First-principles data

PBEsol on HSE06 geometries run on zinc-blende GaAs (space group F-43m), P on Ga's site, charge +1, spin 1/2, about C3v symmetry, nucleus: As with 1 P at 2.42 Å and 3 Ga at 2.50 Å, 3.96 Å from the atom with the most spin finished: ⁷⁵As nuclear quadrupole coupling constant = 140 MHz, integrated spin magnetization in the atom's Voronoi volume = 0.072 electrons